Br on Si's site in diamond cubic Si (Fd-3m) (charge +1, no free-carrier scattering, 1e20 defects/cm³) was studied in HSE06 (partly with r2SCAN force constants) + T-matrix and Boltzmann transport (remark: the same calculation in r2SCAN missed its lab check on dopants that give free carriers; rough, as its electronic state depends on the k-points), where its lattice thermal conductivity at 200 K equals 87.9 W/(m K), its lattice thermal conductivity at 400 K equals 51.9 W/(m K) and its lattice thermal conductivity at 600 K equals 38.0 W/(m K).

A Zn atom (neighbours O at 1.87, 1.90, 2.11 and 2.37 Å; nearest metal In at 3.15 Å; 1.92 Å from the defect) at an O vacancy (charge +1; the missing O was bonded to 1 In and 3 Zn; nearest metals In at 1.8 Å, Zn at 1.9 Å, Zn at 2.2 Å, Zn at 2.6 Å and Zn at 3.3 Å) in amorphous In-Zn oxide (In:Zn = 1:1) was studied in HSE06 on r2SCAN geometries (remark: not checked against measurements; a learned potential made the glass; it may ionize in a larger cell; the isotropic part lacks core polarization; this form is never the stable one in HSE06), where its isotropic ⁶⁷Zn hyperfine coupling equals 16.5 MHz, its principal ⁶⁷Zn hyperfine value (smallest in size) equals 12.1 MHz, its principal ⁶⁷Zn hyperfine value (middle in size) equals 14.3 MHz and its principal ⁶⁷Zn hyperfine value (largest in size) equals 23.1 MHz.

An O atom (bonded to 1 In, 2 Ga and 1 Zn; to 1 In, 1 Ga and 1 Zn without the defect; 2.75 Å from the defect) at an O vacancy holding two H (charge +2; as one H on metal and a hydroxyl; the missing O was bonded to 1 In, 1 Ga and 2 Zn; nearest metals Ga at 1.8 Å, Zn at 2.1 Å, In at 2.3 Å, Zn at 2.5 Å and Zn at 3.3 Å) in a-InGaZnO4 obtained at a quenching rate of 270 K ps⁻¹ was studied in LAK on r2SCAN geometries (remark: such values missed their lab check; a learned potential made the glass), where its quadrupole coupling C_Q of ¹⁷O equals 3.03 MHz.

the reaction Co(CH3C(O)CHC(CH2)O)(acac)* → Co(acac)* + CH3C(O)CHC(CH2)O* on Al/Co-terminated CoAl(110) (acac: acetylacetonate) was studied in RPBE//rev-vdW-DF2 (remark: the program warned about an electronic state; the barrier may be far too high, as the path may not begin at the reactant's lowest pose; DFT didn't follow the whole path), where its activation barrier from the adsorbed reactant equals 0.25 eV.

C on O's site next to Ge on Si's site in α-quartz SiO2 (P3221) (charge -1, spin 1/2, about C1 symmetry, nucleus: O with 1 Si at 1.60 Å and 1 Ge at 1.78 Å, 2.93 Å from the atom with the most spin) was studied in DD-PBE0 on HSE06 geometries, where its isotropic ¹⁷O hyperfine coupling a equals -3.10 MHz, its axial ¹⁷O hyperfine coupling b (A∥ = a + 2b) equals -2.21 MHz, its quadrupole coupling eQVzz/h of ¹⁷O equals -5.43 MHz and its net spin on the atom (in its Voronoi cell) equals 0.010 electrons.

Bis(ethylbenzene)molybdenum adsorbed on a full inhibitor layer of pyridine (bound by pyridine → C5H4N* + ½ H2; 4.7 per nm²) on bare W(110) slab (1.48 nm² supercell) was studied in optB88-vdW//r2SCAN+rVV10 (remark: not checked against measurements; a structure isn't fully relaxed), where its molecular adsorption energy (negative if bound) equals -0.95 eV.

Within r2SCAN+rVV10, the reaction [C6H13S]* + HfCl4 → Cl* + [C6H13S]HfCl3* at a full inhibitor layer of hexanethiol (bound by HexSH → C6H13S* + ½ H2; 5.7 per nm²), less one molecule per cell, on bare Ru(0001) slab (1.57 nm² supercell) (remark: not checked against measurements; the top may be a constrained point on the way into the layer) is found to have a transition-state energy (relative to the separated reactants) of 0.32 eV.

molybdenum (Im-3m) (stretched along [110], otherwise unconstrained) was studied in DFT (PBEsol) (remark: past the first instability in r2SCAN), where its true tensile stress (at 22.5% tensile strain) equals 41.8 GPa, its true tensile stress (at 25% tensile strain) equals 43.3 GPa, its true tensile stress (at 27.5% tensile strain) equals 44.3 GPa, its true tensile stress (at 30% tensile strain) equals 44.8 GPa, its true tensile stress (at 32.5% tensile strain) equals 44.9 GPa and its true tensile stress (at 35% tensile strain) equals 44.6 GPa.

gaseous Ir(acac)⁻ (anion of: (acetylacetonato)iridium) was studied in ωB97M-V//ωB97X-D3(BJ) (remark: a ground state's spin is unsure), where its ground-state spin multiplicity equals 4.

Within LAK on r2SCAN geometries, ZnO (P63mc) with Ta on 2.08% of the Zn sites (8.8×10²⁰ cm⁻³) (periodic array of neutral dopants, at the undoped r2SCAN lattice, site symmetry 3m, no spin-orbit coupling) (remark: the same calculation in HSE06 missed its lab check) is found to have a calculated change in the band gap (undoped host with as many electrons in jellium) of -0.006 eV, a rise of the absorption edge (undoped host with as many electrons in jellium) of 1.136 eV, an optical effective mass (undoped host with as many electrons in jellium) of 0.438 m_e and a unscreened plasma energy (undoped host with as many electrons in jellium) of 1.67 eV.

V_Al on Al-terminated C2/m CuAl(11-1) (surface atoms shifted to the lowest-energy configuration found at the cut's own periodicity, cell setting with β = 125°) was studied in r2SCAN meta-GGA (remark: not checked against measurements; its lowest form is Al vacancy plus Al on Cu's site plus Cu on Al's site; another, rearranged cut of this plane is lower; this form of the face wouldn't be stable in equilibrium; the path runs obliquely to this direction), where its Vineyard attempt frequency (along [1-10]) equals 370 THz and its magnitude of the saddle's imaginary frequency (along [1-10]) equals 2.0 THz.

Within r2SCAN-D4//ωB97X-D3(BJ), gaseous P(SH) (name: (sulfanyl)phosphorus) (remark: the singlet is spin-contaminated, so the true gap may differ much; a ground state's spin is unsure) is found to have an electronic energy of the singlet relative to the triplet of 0.13 eV.

the gas-phase dissociation Zr(MeCp)2Me(OMe)⁺ → Zr(MeCp)2Me⁺ + OCH3 was studied in ωB97M-V//ωB97X-D3(BJ) (remark: not checked against measurements), where its dissociation energy at 0 K equals 2.50 eV.

Within r2SCAN meta-GGA, Ar trapped at a vacancy in Rh (Fm-3m) (Ar next to 12 Rh, including the vacancy's formation, Ar taken from Ar gas) (remark: not checked against measurements) is found to have a solution energy (without zero-point energy) of 7.06 eV and a solution energy (with zero-point energy) of 7.10 eV.

Within PBE0-D3(BJ)//ωB97X-D3(BJ), the gas-phase dissociative ionization e⁻ + InMe(OMe)2 → InMe(OMe)⁺ + OCH3 + 2 e⁻ (remark: not checked against measurements) is found to have a thermochemical threshold energy at 0 K of 9.44 eV.

Zr7As4 (C2/m) (r2SCAN-optimized geometry with lattice parameters b < c < a) was studied in r2SCAN + Boltzmann transport with a constant mean free path (remark: not checked against measurements), where its transverse orbital magnetoresistance Δρ/ρ (averaged over three axes, with field times mean free path at 100 T nm) equals 4.3 %, its transverse orbital magnetoresistance Δρ/ρ (averaged over three axes, with field times mean free path at 1000 T nm) equals 92 %, its longitudinal orbital magnetoresistance Δρ/ρ (averaged over three axes, with field times mean free path at 100 T nm) equals 2.5 % and its longitudinal orbital magnetoresistance Δρ/ρ (averaged over three axes, with field times mean free path at 1000 T nm) equals 41 %.

the aqueous oxidation of the Si-H bond of Si(BH3⁻)(SiH3)(OH)-H (a cluster model of silicon with boron) by H2O2 (one-step oxidation pathway at c_etchant = 1 M, model with 3 additional explicit H₂O) was studied in ωB97M-V/C-PCM//B3LYP-D4 (remark: this method missed its lab check; B3LYP-D4 and ωB97M-V disagree, so the saddle may be misplaced; probably too high, as this functional overestimates saddles with a long O-O bond), where its Gibbs energy barrier at 25 °C (largest rise from the reactants or any minimum reached first) equals 138.9 kJ/mol and its log10 of the Eyring rate per bond in s⁻¹ (25 °C, 1 mol/L of etchant) equals -11.5.

a neutral O atom interacting with a neutral Tc atom in vacuum (energetically lowest electronic state obtained) was studied in scalar-relativistic r2SCAN, where its energy of the next electron configuration found above the lowest (0.45 Å apart) equals 0.05 eV, its energy of the next electron configuration found above the lowest (0.5 Å apart) equals 0.15 eV, its energy of the next electron configuration found above the lowest (0.6 Å apart) equals 0.95 eV, its energy of the next electron configuration found above the lowest (1.1 Å apart) equals 0.99 eV, its energy of the next electron configuration found above the lowest (1.2 Å apart) equals 0.64 eV and its energy of the next electron configuration found above the lowest (1.3 Å apart) equals 0.41 eV.

substitutional N at the O site in a-InGaZnO with In:Ga:Zn = 3:1:1 (O position, pre-defect bond distances (Å): 1.86 (Ga), 2.06 (Zn), 2.34 (In), 2.48 (In), EC − EF = 0, ref. ½N2 and ½O2) was studied in DD-PBE0 (remark: a learned potential made the glass; not checked against measurements, and a related check on crystals missed; one site in one model), where its formation energy (charge +1) equals 5.04 eV and its formation energy (charge -1) equals 3.76 eV.

Within DD-RSH-CAM, a nickel-on-tin substitution in rutile tin dioxide (P4_2/mnm) (remark: this method missed its lab check) is found to have a highest stable charge of 2 e and a lowest stable charge of -2 e.

Within PBEsol + Boltzmann transport with a constant relaxation time, D024 Pt3Ti (r2SCAN-optimized geometry) (remark: the same calculation in r2SCAN missed its lab check on Hall coefficients for a constant mean free path) is found to have an ordinary weak-field Hall coefficient at 295 K (negative if electron-like) (field along a) of 78.5 ×10⁻¹⁰ m³/C, an ordinary weak-field Hall coefficient at 295 K (negative if electron-like) (field along c) of 149 ×10⁻¹⁰ m³/C and an ordinary weak-field Hall coefficient at 295 K (negative if electron-like) (averaged over directions) of 102 ×10⁻¹⁰ m³/C.

interstitially incorporated Al in amorphous Y2O3 (EF at midgap) was studied in r2SCAN meta-GGA (remark: not checked against measurements; a learned potential made the glass), where its most stable charge state equals 3 e.

vacancy-compensated Y-doped Pca2₁ ZrO2, Y on 6.25% of cation sites and vacancies on 1.56% of O sites (on a (001) polar-phase template at 0% epitaxial strain, in its own energetically favored orientation, one Zr30Y2O63 quasirandom configuration) was studied in DFT (PBEsol) (remark: not checked against measurements), where its energy relative to the polar Pca21 film equals 0.0 meV per formula unit.

the reaction of GeCl4 with SiHCl3 to form GeCl3SiCl3 and HCl in the gas phase was studied in r2SCAN-D4//ωB97X-D3(BJ) (remark: not checked against measurements), where its activation enthalpy at 298 K (from separated reactants, singlet path) equals 238.7 kJ/mol.